Computed values

DFT-LDA predicts that CaSnO3 (R-3, no. 148) (remark: doubtful: it includes the strain energy of another functional's geometry) has a formation energy of -2.66 eV/atom.